DFT results

* Hf2Zr2SO5 (P1): MS-PBEl calculated band gap 0.00 eV
* monoclinic Mg₃SeTe₂ (Cc, no. 9): HSE06 hybrid DFT lattice constant a 7.701 Å, lattice constant b 13.35 Å, lattice constant c 7.689 Å
* tetragonal Zr₂Ni₂Ag (P4/mbm, no. 127): SevenNet-l3i5 (machine-learned potential) volume 16.6 Å³/atom
* Ag3Al5 (P2/m), neutral Ag-on-Al antisite (next to 3 Ag and 9 Al), 32-atom cell, Ag-rich: DFT (PBEsol) formation energy -0.05 eV